First-principles data

## monoclinic Y$_{2}$ScInN$_{4}$ (Cm, no. 8)
LDA (VWN) results
m$_{e}$*: 0.37 m0